{"formula": "SrPd2CdAl", "sg": "I-4m2, no. 119", "case": "same cell size and shape as SrPd2GaAl", "xc": "PET-OMat-S (machine-learned potential)", "elastic constant C44 [GPa]": 23.98, "Poisson's ratio (Hill average)": 0.411, "longitudinal speed of sound in a polycrystal [km/s]": 4.037, "transverse speed of sound in a polycrystal [km/s]": 1.567, "elastic Debye temperature [K]": 192.7}
{"formula": "LiAg2SbSe4", "sg": "P-42m, no. 111", "xc": "PET-OMat-S (machine-learned potential)", "elastic constant C44 [GPa]": 3.56, "Poisson's ratio (Hill average)": 0.286, "longitudinal speed of sound in a polycrystal [km/s]": 2.058, "transverse speed of sound in a polycrystal [km/s]": 1.126, "elastic Debye temperature [K]": 113.9}
{"formula": "CuIn3As2Se2", "sg": "P-4m2, no. 115", "xc": "DFT-PBEsol", "elastic constant C44 [GPa]": 31.58, "Poisson's ratio (Hill average)": 0.323, "longitudinal speed of sound in a polycrystal [km/s]": 3.989, "transverse speed of sound in a polycrystal [km/s]": 2.041, "elastic Debye temperature [K]": 229.2}
{"formula": "V4WIn3", "sg": "P4/mmm, no. 123", "xc": "MACE-MPA-0 (machine-learned potential)", "elastic constant C44 [GPa]": 68.90, "Poisson's ratio (Hill average)": 0.317, "longitudinal speed of sound in a polycrystal [km/s]": 4.489, "transverse speed of sound in a polycrystal [km/s]": 2.326, "elastic Debye temperature [K]": 299.3}
{"formula": "Cd2HgSe2Te", "sg": "P3m1, no. 156", "xc": "Stillinger-Weber (force field)", "elastic constant C44 [GPa]": 21.08, "Poisson's ratio (Hill average)": 0.296, "longitudinal speed of sound in a polycrystal [km/s]": 3.436, "transverse speed of sound in a polycrystal [km/s]": 1.850, "elastic Debye temperature [K]": 198.7}
{"formula": "Ta3Nb4Co6", "sg": "R-3m, no. 166", "xc": "MACE-MPA-0 (machine-learned potential)", "elastic constant C44 [GPa]": 67.10, "Poisson's ratio (Hill average)": 0.339, "longitudinal speed of sound in a polycrystal [km/s]": 5.572, "transverse speed of sound in a polycrystal [km/s]": 2.752, "elastic Debye temperature [K]": 378.0}
{"formula": "Ir2Pt2Ni3Al7", "sg": "P4/mmm, no. 123", "xc": "MACE-MPA-0 (machine-learned potential)", "elastic constant C44 [GPa]": 96.71, "Poisson's ratio (Hill average)": 0.351, "longitudinal speed of sound in a polycrystal [km/s]": 5.352, "transverse speed of sound in a polycrystal [km/s]": 2.566, "elastic Debye temperature [K]": 363.0}
{"formula": "Na2MgH4", "sg": "I4/mmm", "xc": "DFT-HSE06", "elastic constant C44 [GPa]": 27.19, "longitudinal speed of sound in a polycrystal [km/s]": 6.720}
{"formula": "Sc5Mn4Cu", "sg": "P4/mmm, no. 123", "xc": "SevenNet-0 (machine-learned potential)", "elastic constant C44 [GPa]": 16.22, "Poisson's ratio (Hill average)": 0.371, "longitudinal speed of sound in a polycrystal [km/s]": 3.993, "transverse speed of sound in a polycrystal [km/s]": 1.808, "elastic Debye temperature [K]": 238.8}
{"formula": "FeCo5Zn2", "sg": "I4/mmm", "xc": "MACE-MPA-0 (machine-learned potential)", "elastic constant C44 [GPa]": 128.4, "Poisson's ratio (Hill average)": 0.328, "longitudinal speed of sound in a polycrystal [km/s]": 5.611, "transverse speed of sound in a polycrystal [km/s]": 2.841, "elastic Debye temperature [K]": 416.4}
{"formula": "ordered Mg0.5Hg0.5PbAs2", "sg": "I-4, no. 82", "case": "same cell size and shape as MgHgSn2As4", "xc": "DFT-r2SCAN", "elastic constant C44 [GPa]": 28.42, "Poisson's ratio (Hill average)": 0.356, "longitudinal speed of sound in a polycrystal [km/s]": 3.558, "transverse speed of sound in a polycrystal [km/s]": 1.681, "elastic Debye temperature [K]": 185.3}
{"formula": "SrMnHgGa2", "sg": "P4/mmm, no. 123", "xc": "SevenNet-0 (machine-learned potential)", "elastic constant C44 [GPa]": 3.44, "Poisson's ratio (Hill average)": 0.381}
{"formula": "TmInTe2", "sg": "R-3m, no. 166", "xc": "MACE-MPA-0 (machine-learned potential)", "elastic constant C44 [GPa]": 20.21, "Poisson's ratio (Hill average)": 0.214, "longitudinal speed of sound in a polycrystal [km/s]": 2.810, "transverse speed of sound in a polycrystal [km/s]": 1.695, "elastic Debye temperature [K]": 172.3}
{"formula": "Ti4W5", "sg": "I4/mmm, no. 139", "xc": "EAM (force field)", "elastic constant C44 [GPa]": 114.7, "Poisson's ratio (Hill average)": 0.302, "longitudinal speed of sound in a polycrystal [km/s]": 4.968, "transverse speed of sound in a polycrystal [km/s]": 2.644, "elastic Debye temperature [K]": 344.7}
{"formula": "Pt3Ag5", "sg": "R-3m, no. 166", "xc": "DFT-PBEsol", "elastic constant C44 [GPa]": 36.70, "Poisson's ratio (Hill average)": 0.367, "longitudinal speed of sound in a polycrystal [km/s]": 4.075, "transverse speed of sound in a polycrystal [km/s]": 1.871, "elastic Debye temperature [K]": 250.0}
{"formula": "BaZrN2", "sg": "R-3m", "xc": "DFT-HSE06", "elastic constant C44 [GPa]": 79.14, "Poisson's ratio (Hill average)": 0.236, "longitudinal speed of sound in a polycrystal [km/s]": 6.452, "transverse speed of sound in a polycrystal [km/s]": 3.792, "elastic Debye temperature [K]": 499.6}
{"formula": "AgCu2Sb4", "sg": "R-3m, no. 166", "xc": "PET-OMat-S (machine-learned potential)", "elastic constant C44 [GPa]": 10.78, "Poisson's ratio (Hill average)": 0.431, "longitudinal speed of sound in a polycrystal [km/s]": 3.205, "transverse speed of sound in a polycrystal [km/s]": 1.119, "elastic Debye temperature [K]": 133.2}
{"formula": "Pt4Au2Se3S3", "sg": "P3m1", "xc": "MACE-MPA-0 (machine-learned potential)", "elastic constant C44 [GPa]": 2.11, "Poisson's ratio (Hill average)": 0.427}
{"formula": "Lu2RuIr", "sg": "Fm-3m, no. 225", "case": "same cell size and shape as Sc2RuIr", "xc": "DFT-r2SCAN", "elastic constant C44 [GPa]": 100.8, "Poisson's ratio (Hill average)": 0.317, "longitudinal speed of sound in a polycrystal [km/s]": 4.761, "transverse speed of sound in a polycrystal [km/s]": 2.466, "elastic Debye temperature [K]": 323.6}
{"formula": "SnZnSe2", "sg": "P3m1", "xc": "PET-OMAD-S+D3(BJ) (machine-learned potential)", "elastic constant C44 [GPa]": 10.84, "Poisson's ratio (Hill average)": 0.307}
{"formula": "TlGaF6", "sg": "R-3", "xc": "SevenNet-l3i5 (machine-learned potential)", "elastic constant C44 [GPa]": 38.68, "Poisson's ratio (Hill average)": 0.163, "longitudinal speed of sound in a polycrystal [km/s]": 3.293, "transverse speed of sound in a polycrystal [km/s]": 2.089, "elastic Debye temperature [K]": 278.8}
{"formula": "Sc3MoCo4", "sg": "P4/mmm, no. 123", "xc": "SevenNet-0 (machine-learned potential)", "elastic constant C44 [GPa]": 34.70, "Poisson's ratio (Hill average)": 0.423, "longitudinal speed of sound in a polycrystal [km/s]": 5.109, "transverse speed of sound in a polycrystal [km/s]": 1.869, "elastic Debye temperature [K]": 257.1}
{"formula": "CaYSeS", "sg": "R3m, no. 160", "xc": "SevenNet-0 (machine-learned potential)", "elastic constant C44 [GPa]": 43.55, "Poisson's ratio (Hill average)": 0.290, "longitudinal speed of sound in a polycrystal [km/s]": 5.113, "transverse speed of sound in a polycrystal [km/s]": 2.781, "elastic Debye temperature [K]": 322.1}
{"formula": "WCo2Pt", "sg": "P4/mmm, no. 123", "xc": "SevenNet-0 (machine-learned potential)", "elastic constant C44 [GPa]": 101.7, "Poisson's ratio (Hill average)": 0.363, "longitudinal speed of sound in a polycrystal [km/s]": 4.995, "transverse speed of sound in a polycrystal [km/s]": 2.315, "elastic Debye temperature [K]": 330.1}